Computed values

compound, system, theory, remark, work function with the adsorbate [eV]
Ru(0001) surface with a 1/4 ML p(2×2) oxygen adlayer in hcp hollow sites, "adsorbed atomic Br, surface concentration Γ = 0.99 nm⁻²", r2SCAN on r2SCAN+rVV10 geometries, -, 5.05
"Ir(111), with a quarter layer of O in fcc hollows (2×2)", "intact adsorbed NO, coverage 0.98 per nm²", r2SCAN on r2SCAN+rVV10 geometries, -, 5.50
adsorbate-free Mo (110) facet, "intact adsorbed Ta(NMe2)5, surface concentration Γ = 0.89 nm⁻²", r2SCAN on r2SCAN+rVV10 geometries, "partly dissociated, with a bond stretched by over 18%; at best metastable, as a reacted form is lower", 3.02
bare C54-TiSi2(001), "intact adsorbed TaCl5, coverage 0.64 per nm²", r2SCAN on r2SCAN+rVV10 geometries, "the thin slab distorts; the surface is metastable, as it has a lower form; at best metastable, as a reacted form is lower", 5.05
"CoSi2(111) (bare, Si-Co-Si termination)", "intact adsorbed hexafluorobutadiene, surface concentration Γ = 0.91 nm⁻²", r2SCAN on r2SCAN+rVV10 geometries, "at best metastable, as a reacted form is lower", 5.72
adsorbate-free Cu (111) facet, "intact adsorbed benzotriazole, surface concentration Γ = 1.14 nm⁻²", r2SCAN on r2SCAN+rVV10 geometries, -, 3.23
clean RuAl(110) surface, "reacted F2 (split into 2 × F (on Al and Ru)), surface concentration Γ = 1.00 nm⁻²", r2SCAN on r2SCAN+rVV10 geometries, other products may be lower, 5.03
adsorbate-free Rh (111) facet, "reacted trisilylamine (split into H3NSi3 (on Rh) and 6 × H (on Rh)), surface concentration Γ = 1.01 nm⁻²", r2SCAN on r2SCAN+rVV10 geometries, other products may be lower, 4.83